First-principles data

When an O atom (neighbours Ga at 1.94 Å (which has 5 O), In at 2.07 Å (6 O), In at 2.16 Å (6 O); 3.02 Å from the defect) at interstitial H (charge -1; as H on metal; nearest metals In at 1.8 Å, Ga at 1.9 Å, In at 2.5 Å, Zn at 2.6 Å and In at 3.2 Å) in amorphous InGaZnO_x (In/Ga/Zn molar ratio 2/3/1) is calculated with LAK ΔSCF on r²SCAN geometries (remark: not checked against measurements; a learned potential made the glass; usually not the lowest form at this charge; without the cell's charged background, about 0.2 eV higher per unit of positive charge), the ΔBE(O 1s) relative to the O mean in the defect-free film is -0.75 eV.

We ran HSE06 on a nickel atom occupying a gallium lattice site (Ni(Ga)) in corundum-type gallium oxide (remark: this charge state isn't settled) and found that its closest nickel–oxygen distance, charge state +3 is 1.80 Å and its Ni displacement from the ideal lattice site, charge state +3 is 0.30 Å.

When Ti-N scission by H3PO4 at an oxidized Ti nitride surface (aqueous, cluster model TiF3-NH2) (3 additional explicit waters, etchant concentration 1 mol L⁻¹, via initial coordination of the entering ligand to the metal, not the lowest route located) is calculated with LC-ωPBE-D3(BJ)/SMD//B3LYP-D4 (remark: this method missed its lab check; the metal has fewer neighbors than in many solids, so may react far more easily than its film; the metal may hold too few waters; ωB97M-V's barriers on metals are below measured ones), the maximum Gibbs energy rise from the reactants or any minimum to a later transition state at 25 °C is 50.6 kJ/mol.

We ran TASK on an O vacancy with added S near the interface of amorphous HfO2 on amorphous InGaZnO4 (5.7 Å into the amorphous HfO2 from interface 1) (remark: one site in one model; one charge is only metastable; the passivant doesn't stay bonded at the defect; includes a wider rearrangement of the stack; its depth differs with its charge; the same calculation in HSE06 missed its lab check) and found that its E_t − E_v (+4/+3), a-InGaZnO4 is 3.36 eV.

When an ordered monolayer of C6H6O (R-OH → RO* + ½ H2, R = phenyl) on clean nickel (111) surface (3.85 molecules/nm², 2 per cell) is calculated with r²SCAN+rVV10 on rev-vdW-DF2 geometries (remark: this kind of calculation missed its lab check; such changes were mostly too negative; a ring has leant over, and binds through its carbons), the work function difference (coated minus uncoated) is -1.25 eV.

We ran RPBE ΔSCF on r²SCAN+rVV10 geometries on a C atom (in C14H18Ru; bonded to H, 2 C and Ru; one of 4 alike) of reacted Ru(EtCp)2 (rearranged) on bare Ru(0001) surface (coverage 0.99 × 10¹⁴ cm⁻²) (remark: not checked against measurements; other products may be lower) and found that its core-level C 1s binding-energy shift (relative to C bonded to H, 2 C and Ru in gaseous Ru(EtCp)2, a mean over 8 such atoms, after adding the adsorbate-free surface's work function) is -0.42 eV.

We ran PBE0-D3(BJ)//ωB97X-D3(BJ) on the gas-phase reaction MoH2Cp2 + Si(NH2)(OSiH3)3 → MoH(NH2)Cp2 + SiH(OSiH3)3 (second reactant: a molecular model of an amino group on oxide; surface modeled: silicon oxynitride) (remark: not checked against measurements; part of the path wasn't followed, so the barrier may be higher) and found that its enthalpy of activation at 298 K (singlet pathway, from separated reactants) is 170.1 kJ/mol.

When cleavage along a (100) plane doped with P at Fe sites in cubic iron (#229) (3.22 P atoms/nm² (1 per 4 primitive surface cells), charge-neutral supercell, cleaved between atomic layers 1.39 Å apart, P on the relaxed cleavage surface) is calculated with PBEsol, the P Bader charge is -0.62 e, the minimum P-Fe distance is 2.307 Å, the height of phosphorus relative to the outermost substrate atom is -0.15 Å and the local magnetic moment on P is 0.02 Bohr magnetons.

We ran r²SCAN+rVV10 on a C atom (bonded to H and 2 C; C-C 1.41 Å; one of 3 alike) of adsorbed MgCp2 (with a ligand detached from its metal) on a-Al2O3 functionalized with OH at 7.2 groups/nm² (coverage 0.90 × 10¹⁴ cm⁻²) (remark: one small patch, and a learned potential made the glass; the surface is metastable, as it has a lower form; partly dissociated, with a bond stretched by over 18%; a bond of the surface opens) and found that its bond distance R(C–H) is 1.08 Å and its z coordinate relative to the highest non-hydrogen atom of the slab without adsorbate is 0.8 Å.

We ran HSE06 ΔSCF on r²SCAN geometries on an O atom (neighbours Zn at 1.89 Å (which has 4 O), Zn at 1.89 Å (4 O), Zn at 1.94 Å (4 O); 2.55 Å from the defect) at interstitial H (charge -1; as H on metal; nearest metals Zn at 1.6 Å, Zn at 1.7 Å, Zn at 2.4 Å, Zn at 2.4 Å and Zn at 3.0 Å) in amorphous Ga-Zn mixed oxide with a molar Ga-to-Zn ratio of 1:5 (remark: not checked against measurements; a learned potential made the glass; usually not the lowest form at this charge; without the cell's charged background, about 0.2 eV higher per unit of positive charge) and found that its ΔBE(O 1s) relative to the O mean in the defect-free film is -1.07 eV.

When Ti in solid solution in cubic trinickel silicide (#221) (Δμ_i ≤ 0 and vacancy E_f ≥ 0 as the only bounds on the rich limits, no limits from other compounds) is calculated with optB86b-vdW on r²SCAN geometries (remark: not checked against measurements), the Ni-rich equilibrium activation enthalpy of interstitial diffusion, with its most stable site as the zero of energy is 5.89 eV and the Si-rich equilibrium activation enthalpy of interstitial diffusion, with its most stable site as the zero of energy is 4.84 eV.

When a rhodium atom occupying a silicon lattice site (Rh(Si)) in beta-silicon carbide (N↑ − N↓ equivalent to 0 μB at q = +1 and 1 μB at q = 0) is calculated with r2SCAN, the generalized coordinate change ΔQ, charge states +1/0 is 0.67 amu^½ Å and the largest atomic displacement between the +1 and 0 charge states is 0.05 Å.

We ran harmonic transition-state theory on r²SCAN+rVV10//rev-vdW-DF2 on the reaction NiCp(NO)* → Ni(Cp)* + NO* on Ni-terminated δ-Ni2Si(100) (axes b < a < c) precovered with 22.9 Ni per nm² (in-plane cell area 1.05 nm²) (remark: the same calculation in rev-vdW-DF2 missed its lab check on clean surfaces' barriers; may include the slab's own magnetism; the barrier may be too high, as the path starts above the reactants' lowest state; the program warned about an electronic state; only an estimate, as no saddle converged; may be too fast, as any rise to the separated fragments isn't counted) and found that its log10 k_f(200 °C) in s⁻¹ is 7.2, its log10 k_f(300 °C) in s⁻¹ is 8.3 and its log10 k_f(400 °C) in s⁻¹ is 9.1.

We ran HISS on an yttrium monovacancy (V(Y)) in cubic yttrium oxide (#206) (Y site, CN = 6 (O), d_avg = 2.28 Å, M = 0 μB (q = -1), 1 μB (q = -2), metastable at q = -1) (remark: one charge is never the lowest (negative U); a lower electronic state was found; one charge would lose its carrier to a band; such values missed their lab check) and found that its E_rel (q = -1, from the q = -2 geometry) is 0.58 eV, its Huang–Rhys factor S for relaxation in charge state -1 from the geometry of charge state -2 is 18, its effective phonon energy at charge -1, -1/-2 configuration coordinate is 21 meV, its E_rel (q = -2, from the q = -1 geometry) is 1.27 eV, its Huang–Rhys factor S for relaxation in charge state -2 from the geometry of charge state -1 is 32 and its effective phonon energy at charge -2, -1/-2 configuration coordinate is 34 meV.

When the transition state for diffusion of B into the N-terminated ε-TaN(10-11) surface (1.2 B atoms/nm², between its most stable site on the surface and that up to 2.15 Å deep) is calculated with rev-vdW-DF2 (remark: the saddle leads to a state with a displaced host atom), the largest atomic displacement in the host lattice is 0.86 Å and the lattice distortion energy of the host is 3.16 eV.

We ran rev-vdW-DF2 on adsorbed RhH(CO)4 on Rh(111) with preadsorbed CO at 6.0 per nm² (in-plane cell area 1.01 nm²) (remark: this method missed its lab check on clean surfaces; a ligand is bound by another atom than usual; an adsorbed state may be short-lived; it may split as it lands) and found that its E_ads (negative if bound) is -3.20 eV.